| Formula | Symmetry | Case | Theory | Remark | Result |
|---|---|---|---|---|---|
| CsK$_2$CdF$_5$ | Immm, No. 71 | - | PBEsol | - | mean electron effective mass 0.53 m_e |
| V$_3$Cr | P4/mmm, No. 123 | - | MACE-MPA-0 (machine-learned potential) | - | elastic constant C44 44.15 GPa; Poisson's ratio (Hill average) 0.378; longitudinal speed of sound in a polycrystal 6.833 km/s; transverse speed of sound in a polycrystal 3.025 km/s; elastic Debye temperature 434.4 K |
| VBiO$_3$(100) surface | Pnma, No. 62 | film thickness 8.4 Å | r2SCAN | - | net magnetic moment 0.40 μB/atom |
| Ca$_3$SnSe$_4$ | - | (110) slab, ~12 Å thick ({100} of the parent cubic lattice), outermost Ca replaced by Zn | r2SCAN | - | ionization energy 5.38 eV |
| Sc$_2$TeSe | P6$_3$/mmc, No. 194 | - | r2SCAN | - | lattice constant a 3.960 Å; lattice constant c 13.30 Å; density 5.451 g/cm³; mean distance to the nearest neighbour 2.765 Å; shortest distance between two atoms 2.696 Å |
| Bi$_2$Sb$_4$S$_3$Te$_6$ | Cm, No. 8 | two-dimensional structure, 2 monolayers | r²SCAN+D3(BJ) | - | calculated band gap 0.61 eV |
| NbRu$_2$Cu | P4/mmm, No. 123 | neutral Cu antisite on the Nb site (Cu$_\text{Nb}$), vs. pure elements, 32 atoms/cell | HSE06 | doubtful: it includes the strain energy of another functional's geometry | formation energy 2.85 eV |
| TaPt$_2$ | I4/mmm, No. 139 | - | AM05 | - | density of states within about 0.4 eV of the Fermi level 0.403 states/eV per atom |
| Sn4SiGe3 | Pmm2 | neutral Ge vacancy (next to 2 Ge and 2 Sn), 32-atom cell, from the pure elements | HSE06 | doubtful: it includes the strain energy of another functional's geometry | formation energy 1.40 eV |
| stannite-type Cu2HgSnTe4 | - | Mn substituting for Hg (MnHg), 1-in-4 replacement | PBEsol | - | net spin moment of the cell 4.991 μB; largest spin moment on one atom 4.155 μB |
| InGaAlN$_3$ | P6$_3$mc, No. 186 | neutral In antisite on the Al site (In$_\text{Al}$), vs. pure elements, 48 atoms/cell | PBEsol | - | formation energy 2.87 eV |
| TaWO$_4$(100) surface | Pmn2$_1$, No. 31 | film thickness 6.9 Å | r2SCAN | - | surface energy 1.44 J/m2 |
| Y$_6$In$_2$O | Fm-3m, No. 225 | neutral O self-interstitial (O$_\text{i}$), vs. pure elements, 36 atoms/cell | r2SCAN | - | formation energy -6.91 eV |
| TaRu$_5$Si$_4$(101) surface | P4/mmm, No. 123 | film thickness 8.6 Å | PBEsol | - | work function 4.69 eV |
| Sr$_2$Pt$_5$Ag$_5$ | Pmmm, No. 47 | substitutional Li on the Ag site (Li$_\text{Ag}$) (12-fold site), 1/10 substitution | r2SCAN | - | substitution energy -0.65 eV |
| Zr$_3$RuFe$_2$ | P4/mmm, No. 123 | - | PET-OMat-S (machine-learned potential) | - | formation energy -0.35 eV/atom |
| LiInSi$_2$O$_6$(001) surface | C2/c, No. 15 | film thickness 10.1 Å | PBEsol | - | ionization energy 6.09 eV |
| PbN2S2 | No. 19 | neutral point defect V(Pb), 40-site supercell, all Δμ = 0 relative to the elemental phases | rVV10 | - | formation energy 2.88 eV |
| Sc2Bi2Sb2Te9 | Cm | sheet, 2 layers | HSE06+D3(BJ) | - | calculated smallest direct gap 1.362 eV |
| MgAu$_5$Ag$_2$ | C2/m, No. 12 | substitutional Cd on the Mg site (Cd$_\text{Mg}$), 1/4 substitution | PBEsol | - | substitution energy 1.14 eV |
| TaPt$_2$S$_3$Se$_3$ | Cm, No. 8 | two-dimensional structure, 1-layer-thick film | r2SCAN | - | density of states within about 0.2 eV of the Fermi level 0.362 states/eV per atom |
| BaCa2Mg2In2 | R-3m | Sn substituting for In, 1 in 8 | r2SCAN | - | density of states within about 0.4 eV of the Fermi level 0.449 states/eV per atom |
| In$_4$GeS$_3$ | Pmmn, No. 59 | - | optPBE-vdW | - | density of states within about 0.4 eV of the Fermi level 0.252 states/eV per atom |
| sodium diselenide | P6$_3$/mmc, No. 194 | - | HSE06 | - | volume 25.5 Å³/atom |